Simulation summary

## orthorhombic Hf2TaWC4 (#65)
PET-OMat-S (machine-learned potential) results
remark: without LO-TO splitting
ω_max(Γ): 719 1/cm

## V4Cr (R-3m), +1.5% shear strain between [11-20] and [0001]
r²SCAN results
remark: without LO-TO splitting
ω_max(Γ): 279 1/cm

## triclinic Au2Tl2I3Br5 (#1), +1.5% biaxial strain in the (001) plane
r2SCAN+rVV10 results
remark: without LO-TO splitting
ω_max(Γ): 238 1/cm

## tetragonal Y2CuZnAs2O2 (#115), +0.8% biaxial strain in the (110) plane
MACE-MPA-0 (machine-learned potential) results
remark: without LO-TO splitting
ω_max(Γ): 474 1/cm

## tetragonal Ag2CdZrTe4 (#121)
r²SCAN results
remark: without LO-TO splitting
ω_max(Γ): 217 1/cm

## GaCl2I (C2/m), at 1.5 GPa
PET-OMat-S+D3(BJ) (machine-learned potential) results
remark: without LO-TO splitting
ω_max(Γ): 401 1/cm

## cubic VCu3 (#221), on the lattice of VIr3
HSE06 results
remark: without LO-TO splitting
ω_max(Γ): 235 1/cm

## orthorhombic Ni2CuAl3 (#65), at 20 GPa
r²SCAN results
remark: without LO-TO splitting
ω_max(Γ): 414 1/cm

## orthorhombic Zr2CuB2 (#65)
GGA-PBEsol results
remark: without LO-TO splitting
ω_max(Γ): 802 1/cm

## CrB-type tantalum monoboride, +3% shear strain between [100] and [010]
HSE06 results
remark: without LO-TO splitting
ω_max(Γ): 608 1/cm

## hexagonal SnPtMo2S8 (#187)
GFN1-xTB (tight binding) results
remark: doubtful: it relaxed to a cell whose proportions differ from the given one's by over 8%; without LO-TO splitting
ω_max(Γ): 372 1/cm

## rhombohedral CsK2Au3Bi2 (#166)
r²SCAN results
remark: without LO-TO splitting
ω_max(Γ): 158 1/cm

## trigonal Ni2In2Sb (#164), on the lattice of Au2In2Sb
MACE-MPA-0 (machine-learned potential) results
remark: without LO-TO splitting
ω_max(Γ): 171 1/cm

## rhombohedral TiAs2S6 (#146), +1.5% biaxial strain in the (0001) plane, other dimensions held
rVV10 results
remark: without LO-TO splitting
ω_max(Γ): 361 1/cm

## tetragonal Na2BaSrBi2 (#115)
PBEsol+D3 results
remark: without LO-TO splitting
ω_max(Γ): 157 1/cm

## trigonal HfMo2O8 (hafnium molybdate) (#164)
vdW-DF results
remark: doubtful: it relaxed to a cell whose proportions differ from the given one's by over 8%; without LO-TO splitting
ω_max(Γ): 967 1/cm